DFT results

- an O vacancy near the interface of amorphous Al2O3 on amorphous InGaZn4O7, 2.1 Å into the amorphous Al2O3 from interface 2, at a site bonded to 3 Al: TASK (remark: one site in one model; one charge is only metastable; a nearby site is lower; a lower state of another sort isn't counted; not converged with the cell's size; a lower structure may be missing; the same calculation in HSE06 missed its lab check) (+2/+1) charge transition level above the VBM of amorphous InGaZn4O7 3.09 eV, (+2/0) charge transition level above the VBM of amorphous InGaZn4O7 2.33 eV
- an isolated pair of neutral Rh and Os atoms, lowest electronic state found, relative to the separate atoms: scalar-relativistic PBE0 (remark: not checked against measurements; lacks spin-orbit coupling, which matters here) interaction potential at an internuclear distance of 1.1 Å 142.7 eV, interaction potential at an internuclear distance of 1.2 Å 84.90 eV, interaction potential at an internuclear distance of 1.3 Å 49.61 eV, interaction potential at an internuclear distance of 1.4 Å 28.13 eV, interaction potential at an internuclear distance of 1.5 Å 15.20 eV, interaction potential at an internuclear distance of 1.6 Å 7.556 eV
- a-In–Ga–Zn–O with cation ratio In:Ga:Zn = 10:1:1, Zn atom (bonded to 4 O; 3.39 Å from the defect) at an O vacancy (charge 0; the missing O was bonded to 4 In; nearest metals In at 2.0 Å, In at 2.0 Å, In at 2.5 Å, In at 3.0 Å and Zn at 3.4 Å): LAK on r²SCAN geometries (remark: such values missed their lab check; a learned potential made the glass; it may ionize in a larger cell; the sign means little, as η is near 1) ⁶⁷Zn C_Q 14.7 MHz
- amorphous In-Ga-Zn oxide (In:Ga:Zn = 1:2:1), O atom (neighbours Ga at 1.84 Å (which has 4 O), Ga at 1.86 Å (4 O), Zn at 1.89 Å (4 O); 2.48 Å from the defect) at an O vacancy (charge +2; the missing O was bonded to 3 Ga; nearest metals Ga at 2.5 Å, Ga at 2.7 Å, Ga at 3.3 Å, Zn at 3.3 Å and Zn at 3.4 Å): HSE06 ΔSCF on r²SCAN geometries (remark: not checked against measurements; a learned potential made the glass; includes a lasting rearrangement of the glass; without the cell's charged background, about 0.2 eV higher per unit of positive charge) O 1s BE shift vs. mean O BE of the defect-free film 0.74 eV